Ni2Mn5O12 (space group P2/m) by r²SCAN+U => bulk modulus 97 GPa